## Mo (Im-3m)
PBEsol+SOC results
density of states at the Fermi level: 0.584 states/eV per atom
mean Fermi velocity: 8.137 10⁵ m/s

## body-centered cubic Ta
WC results
density of states at the Fermi level: 1.284 states/eV per atom
mean Fermi velocity: 6.385 10⁵ m/s

## 2H-VTe2
optB88-vdW results
density of states at the Fermi level: 0.286 states/eV per atom
spin polarisation near the Fermi level: -41.52 %
largest spin moment on one atom: 1.101 μB

## Ca2TiCrO6 (P4/mmm, tetragonal)
DFT-r2SCAN results
density of states at the Fermi level: 0.328 states/eV per atom
spin polarisation near the Fermi level: 100 %
largest spin moment on one atom: 1.623 μB

## Sc2Ga2SbN5 (I-4m2, tetragonal), lattice parameters set to Sc2Ga2AlN5 values
DFT-PBEsol results
density of states at the Fermi level: 0.392 states/eV per atom

## Y6SiC2Pb (P4/mmm, tetragonal)
revPBE results
density of states at the Fermi level: 0.427 states/eV per atom

## SrNbO3 (Pm-3m)
DFT (LDA) results
density of states at the Fermi level: 0.233 states/eV per atom

## TiNbGe2 (Amm2), +0.75% biaxial strain in the (100) plane
DFT (LDA) results
density of states at the Fermi level: 0.516 states/eV per atom
mean Fermi velocity: 5.105 10⁵ m/s

## AlVRe2 (F-43m), +3% uniaxial strain along [001]
DFT (LDA) results
density of states at the Fermi level: 0.912 states/eV per atom
mean Fermi velocity: 3.756 10⁵ m/s
energy relative to the unstrained cell: 4.115 meV/atom
uniaxial stress, positive in tension: 3.282 GPa

## Ti2CN (P4/mmm, tetragonal)
DFT-PBEsol results
density of states at the Fermi level: 0.312 states/eV per atom
mean Fermi velocity: 6.076 10⁵ m/s

## YCd4PO4 (P4/mmm, tetragonal), (001) plane strained biaxially by +2.4%, remaining dimensions unchanged
DFT-PBE results
remark: doubtful: the k-mesh, or the interpolation on it, may be too coarse
density of states at the Fermi level: 0.016 states/eV per atom

## Pd4C (Pm-3m, cubic)
LDA (VWN) results
density of states at the Fermi level: 0.832 states/eV per atom